At the HSE06+BSE level, Be2Cl3I (space group No. 8) shows a binding energy of the lowest direct exciton of 1.879 eV, an energy of the lowest bright exciton of 5.410 eV and a refractive index at 589 nm with excitons of 1.817.

At the HSE06+BSE level, MgZnTiO4 (space group Cm) shows a binding energy of the lowest direct exciton of 0.864 eV, an energy of the lowest bright exciton of 3.493 eV, a reflectance at 589 nm of 13.64 % and a refractive index at 589 nm of 2.171.

According to evGW0+BSE, CsKO8BrCl (space group R3m) has a binding energy of the lowest direct exciton of 3.731 eV, an energy of the lowest bright exciton of 6.771 eV, an onset of strong absorption (10 per μm) of 6.667 eV, a reflectance at 589 nm of 3.685 % and a refractive index at 589 nm of 1.475.

At the G0W0+BSE level, Hf2O8TiZr (space group No. 12) shows a binding energy of the lowest direct exciton of 0.585 eV and a refractive index at 589 nm with excitons of 2.172.

According to G0W0+BSE, Bi2O6Sr (space group No. 162) (+3% uniaxial deformation along [11-20]) has a binding energy of the lowest direct exciton of 0.574 eV and an energy of the lowest bright exciton of 2.489 eV.

According to HSE06+BSE, CH3F (space group No. 14) has a binding energy of the lowest direct exciton of 3.570 eV, an energy of the lowest bright exciton of 7.477 eV and a refractive index at 589 nm with excitons of 1.475.

At the G0W0+BSE level, BiF5N2 (space group No. 71) ((100) in-plane biaxial strain of +3%) shows a binding energy of the lowest direct exciton of 3.815 eV, an energy of the lowest bright exciton of 3.684 eV and a refractive index at 589 nm with excitons of 1.433.

At the HSE06+BSE level, CH4N2Se (space group No. 26) (under +3.6% shear between [100] and [001]) shows a binding energy of the lowest direct exciton of 1.042 eV, an energy of the lowest bright exciton of 3.404 eV and a refractive index at 589 nm with excitons of 2.049.

According to G0W0+BSE, O8SSeTe2 (space group No. 8) (+1% axial strain along [010] at fixed cross-section) has a binding energy of the lowest direct exciton of 0.475 eV, an energy of the lowest bright exciton of 4.253 eV and a refractive index at 589 nm with excitons of 2.228.

According to G0W0+BSE, C10H6F6N2O2 (space group No. 2) has a binding energy of the lowest direct exciton of 1.853 eV, an energy of the lowest bright exciton of 4.390 eV and a refractive index at 589 nm with excitons of 1.688.

At the HSE06+BSE level, C3H6O (space group No. 14) shows a binding energy of the lowest direct exciton of 3.871 eV and an energy of the lowest bright exciton of 3.852 eV.

According to HSE06+BSE, F2H3NOPbS (space group No. 2) (under 0.5 GPa) has a binding energy of the lowest direct exciton of 1.625 eV, an energy of the lowest bright exciton of 4.101 eV and a refractive index at 589 nm with excitons of 1.826.